First-principles data

[r²SCAN] B4P2AsSb (P-4m2, #115): lattice constant a = 3.368 Å, lattice constant c = 9.605 Å, density = 4.600 g/cm³, mean distance to the nearest neighbour = 2.035 Å